Computed values

ScZrBS₂ (P3m1, trigonal) by r²SCAN → formation energy per atom -1.02 eV atom⁻¹
SrB2O3F2 (P21) by r²SCAN → magnetization M 0.00 μB/atom